Simulation summary

compound, symmetry, case, method, result
fergusonite TbTaO₄, -, -, r²SCAN, formation enthalpy -3.57 eV atom⁻¹
MnZr₂Se₄, C2/m, (001) surface plane, r²SCAN, work function 4.06 eV